Calculated properties

Compound, Symmetry, System, Theory, Remark, Result
Ti4Ta4CN7, Amm2, -, MACE-MPA-0 (machine-learned potential), -, bulk modulus 271 GPa
AlGaYN3, "Cm, no. 8", Cm order with 29% unlike pairs, r²SCAN0, -, calculated band gap 4.67 eV
GaNiO3, R-3, -, PET-OMat-S (machine-learned potential), not the ground state, volume 9.9 Å³ per atom
Cu3InO2, "R-3m, no. 166", at 2.5 GPa, PBEsol, -, change in volume -3.865 %
ordered Na0.5Li0.5Ta0.5Nb0.5O3, "R3, no. 146", -, PBE, "doubtful: the k-points may have missed a band edge, or a crossing of bands", hole mass (harmonic mean over directions) 2.708 m_e
ordered In0.5Al0.5O, "I4mm, no. 107", at 8 GPa, HSE06, -, calculated band gap 3.51 eV
ordered InP0.5As0.5, "P-4m2, no. 115", +1% uniaxial strain along [001], PBEsol, -, "energy relative to the unstrained cell 0.388 meV/atom; uniaxial stress, positive in tension 0.513 GPa"
B8N7As, "Fmm2, no. 42", -, GLLB-SC, -, calculated smallest direct gap 3.789 eV
VFeBa2O6, "Pmm2, no. 25", -1.5% biaxial strain in the (100) plane, PBEsol, doubtful, energy relative to the unstrained cell 2.466 meV/atom
SrHfMo2P6, Pma2, "+1.5% biaxial strain in the (001) plane, other dimensions held", PET-OMAD-S (machine-learned potential), -, "energy relative to the unstrained cell 6.070 meV/atom; mean in-plane stress, positive in tension 3.639 GPa"
VTiHfN3, "P3m1, no. 156", at 4 GPa, r²SCAN, -, volume 9.8 Å³ per atom
PbTiO3 (PTO), "P4mm, no. 99", +3.6% biaxial strain in the (001) plane, PBEsol, -, "energy relative to the unstrained cell 18.47 meV/atom; mean in-plane stress, positive in tension 7.192 GPa"
MoP, P-6m2, -, PBE, -, density of states within about 0.2 eV of the Fermi level 0.400 states/eV per atom; mean Fermi velocity 6.060 10⁵ m/s; shear modulus (Hill average) 138.5 GPa; Young's modulus (Hill average) 343.5 GPa; elastic constant C11 345.8 GPa; elastic constant C12 120.3 GPa
beta-diniobium nitride, -, "+2.4% biaxial strain in the (0001) plane, other dimensions held", PBEsol, -, mean distance to the nearest neighbour 2.180 Å; shortest distance from N to its first shell of neighbours 2.179 Å; longest distance from N to its first shell of neighbours 2.182 Å
SnAuAg2, "F-43m, no. 216", -, rSCAN, doubtful: it includes the strain energy of another functional's geometry, formation energy 0.01 eV per atom
PbAu4SiP4, "Amm2, no. 38", -, r²SCAN+SOC, -, density of states at the Fermi level 0.256 states/eV per atom